First-principles data

MACE-MPA-0 (machine-learned potential) run on Zr27O49 (space group P3m1), +1.6% biaxial strain in the (11-20) plane, other dimensions held finished: energy difference ΔE with respect to the unstrained lattice = 7.418 meV/atom, average in-plane normal stress (+ tensile, − compressive) = 5.663 GPa
CHGNet 0.3.0 (machine-learned potential) run on tetragonal InNi4La2Si3 (space group P-4m2), -4.5% [100] uniaxial strain, lateral dimensions fixed finished: energy difference ΔE with respect to the unstrained lattice = 13.91 meV/atom, longitudinal stress in uniaxial tension (+) or compression (−) = -6.173 GPa
PET-OMAD-S (machine-learned potential) run on trigonal Ni12Zr2Si7 (space group P-3), biaxial ε_∥ = -1.2%, (11-20) plane finished: energy difference ΔE with respect to the unstrained lattice = 2.795 meV/atom, average in-plane normal stress (+ tensile, − compressive) = -3.140 GPa
GFN1-xTB (tight binding) run on monoclinic Al4Ga2P3As3 (space group Pm), biaxial ε_∥ = -1%, (001) plane finished: energy difference ΔE with respect to the unstrained lattice = 1.979 meV/atom, average in-plane normal stress (+ tensile, − compressive) = -1.478 GPa
revTPSS run on tetragonal Ru2MoNb3 (space group P4/mmm), uniaxially strained by -1.5% along [001] finished: energy difference ΔE with respect to the unstrained lattice = 3.733 meV/atom, longitudinal stress in uniaxial tension (+) or compression (−) = -4.623 GPa
GGA-PBEsol run on orthorhombic Cd3GeS3Te (space group Amm2), -4.5% (001) biaxial strain, out-of-plane dimension fixed (remark: doubtful: two programs disagree under PBEsol) finished: energy difference ΔE with respect to the unstrained lattice = 39.24 meV/atom
PET-OMat-S (machine-learned potential) run on AgCu (space group P4/mmm), -1.5% uniaxial strain along [110] finished: energy difference ΔE with respect to the unstrained lattice = 0.473 meV/atom, longitudinal stress in uniaxial tension (+) or compression (−) = -0.588 GPa
r2SCAN+rVV10 run on tetragonal AlNi2Hf2As (space group I-42d), uniaxially strained by +1% along [001] finished: energy difference ΔE with respect to the unstrained lattice = 1.081 meV/atom, longitudinal stress in uniaxial tension (+) or compression (−) = 2.078 GPa
r2SCAN+SOC run on TlSe-type indium monotelluride, biaxial ε_∥ = -0.8%, (100) plane finished: energy difference ΔE with respect to the unstrained lattice = 0.648 meV/atom, average in-plane normal stress (+ tensile, − compressive) = -0.395 GPa
r²SCAN run on orthorhombic Mg3Cd2S3Se2 (space group Imm2), biaxial ε_∥ = +0.8%, (010) plane finished: energy difference ΔE with respect to the unstrained lattice = 0.783 meV/atom, average in-plane normal stress (+ tensile, − compressive) = 0.704 GPa
MACE-MPA-0 (machine-learned potential) run on Mg3Y3Hg3TlIn2 (space group Imm2), +2.25% shear strain between [010] and [001] finished: energy difference ΔE with respect to the unstrained lattice = 0.805 meV/atom, shearing stress (τ) = 0.481 GPa
PET-OMat-S+D3(BJ) (machine-learned potential) run on tetragonal germanium diselenide (space group P41212), sheared by +3% between the [100] and [001] axes finished: energy difference ΔE with respect to the unstrained lattice = 1.878 meV/atom, shearing stress (τ) = 0.785 GPa
PET-MAD-S 1.6 (machine-learned potential) run on monoclinic Al5NiAgBa (space group C2/m), uniaxially strained by -1.5% along [010] finished: energy difference ΔE with respect to the unstrained lattice = 1.657 meV/atom, longitudinal stress in uniaxial tension (+) or compression (−) = -1.759 GPa
rigid-ion Morse (force field) run on orthorhombic barium titanate, sheared by +1.5% between the [010] and [100] axes (remark: doubtful) finished: energy difference ΔE with respect to the unstrained lattice = 1.175 meV/atom, shearing stress (τ) = 1.958 GPa
PET-OMat-S (machine-learned potential) run on tetragonal AuPd2Pt (space group P4/mmm), +3% (001) biaxial strain, out-of-plane dimension fixed finished: energy difference ΔE with respect to the unstrained lattice = 29.39 meV/atom, average in-plane normal stress (+ tensile, − compressive) = 9.063 GPa
MACE-MPA-0 (machine-learned potential) run on TaC (space group P-62m), -3% biaxial strain in the (10-10) plane finished: energy difference ΔE with respect to the unstrained lattice = 23.13 meV/atom, average in-plane normal stress (+ tensile, − compressive) = -10.28 GPa
GFN1-xTB (tight binding) run on monoclinic GeSi5 (space group P2/c), biaxial ε_∥ = +2%, (001) plane finished: energy difference ΔE with respect to the unstrained lattice = 6.756 meV/atom, average in-plane normal stress (+ tensile, − compressive) = 2.353 GPa
SevenNet-0 (machine-learned potential) run on Cs2LiVI6 (space group P-3m1), +2% uniaxial strain along [0001] finished: energy difference ΔE with respect to the unstrained lattice = 0.988 meV/atom, longitudinal stress in uniaxial tension (+) or compression (−) = 0.423 GPa
r²SCAN run on Pt2Mo-type Ni2V, biaxial ε_∥ = +2.4%, (001) plane (remark: doubtful) finished: energy difference ΔE with respect to the unstrained lattice = 17.08 meV/atom
PET-OMat-S (machine-learned potential) run on Ti5In4Ga (space group P4/mmm), +1.5% uniaxial strain along [110] finished: energy difference ΔE with respect to the unstrained lattice = 1.285 meV/atom, longitudinal stress in uniaxial tension (+) or compression (−) = 1.482 GPa
GGA-PBEsol run on trigonal InGeP (space group P3m1), +1.5% (0001) biaxial strain, out-of-plane dimension fixed finished: energy difference ΔE with respect to the unstrained lattice = 4.833 meV/atom, average in-plane normal stress (+ tensile, − compressive) = 2.181 GPa
r²SCAN run on cubic MgMnNb6 (space group Pm-3), uniaxially strained by -1.6% along [111] finished: energy difference ΔE with respect to the unstrained lattice = 0.941 meV/atom, longitudinal stress in uniaxial tension (+) or compression (−) = -1.107 GPa
PET-OMAD-S (machine-learned potential) run on rhombohedral GaAl4Zn3 (space group R-3m), sheared by +1.2% between the [1-100] and [11-20] axes finished: energy difference ΔE with respect to the unstrained lattice = 0.201 meV/atom, shearing stress (τ) = 0.311 GPa
Tersoff (force field) run on monoclinic silica (space group Cc), sheared by +1.5% between the [010] and [001] axes finished: energy difference ΔE with respect to the unstrained lattice = 0.287 meV/atom, shearing stress (τ) = 0.386 GPa
MACE-MPA-0 (machine-learned potential) run on tetragonal sodium bismuth sulfide (space group I41/amd), uniaxially strained by -0.5% along [110] finished: energy difference ΔE with respect to the unstrained lattice = 0.131 meV/atom, longitudinal stress in uniaxial tension (+) or compression (−) = -0.349 GPa
GGA-PBEsol run on hexagonal strontium digallide (space group P6/mmm), +4.5% [1-100] uniaxial strain, lateral dimensions fixed (remark: doubtful) finished: energy difference ΔE with respect to the unstrained lattice = 17.21 meV/atom
PET-OMat-S (machine-learned potential) run on orthorhombic SnCdPb2Te4 (space group Cccm), uniaxially strained by +0.8% along [100] finished: energy difference ΔE with respect to the unstrained lattice = 0.263 meV/atom, longitudinal stress in uniaxial tension (+) or compression (−) = 0.316 GPa
GGA-PBEsol run on RbKH2S2O6 (space group P1), +1.5% uniaxial strain along [001] finished: energy difference ΔE with respect to the unstrained lattice = 0.124 meV/atom, longitudinal stress in uniaxial tension (+) or compression (−) = 0.361 GPa
PET-OMat-S (machine-learned potential) run on orthorhombic Ni4PtFe3 (space group Pmmm), uniaxially strained by +0.5% along [100] finished: energy difference ΔE with respect to the unstrained lattice = 0.202 meV/atom, longitudinal stress in uniaxial tension (+) or compression (−) = 1.110 GPa
MACE-MPA-0 (machine-learned potential) run on rhombohedral ordered GeS0.5Te0.5 (space group R3m), biaxial ε_∥ = +0.75%, (0001) plane finished: energy difference ΔE with respect to the unstrained lattice = 0.475 meV/atom, average in-plane normal stress (+ tensile, − compressive) = 0.409 GPa
GGA-PBEsol run on trigonal Zn4HgMg3Se8 (space group P3m1), biaxial ε_∥ = -3%, (0001) plane finished: energy difference ΔE with respect to the unstrained lattice = 14.38 meV/atom, average in-plane normal stress (+ tensile, − compressive) = -3.148 GPa
PET-OMAD-S (machine-learned potential) run on Cu3Au-type InPt3, uniaxially strained by +0.8% along [110] finished: energy difference ΔE with respect to the unstrained lattice = 0.516 meV/atom, longitudinal stress in uniaxial tension (+) or compression (−) = 1.297 GPa